Simulation summary

At the r2SCAN level, the (010) surface of Pd2GeSi in Pmc21 (18.8 Å film) (remark: doubtful: it includes the strain energy of another functional's geometry) shows a surface formation energy of 1.63 J m⁻².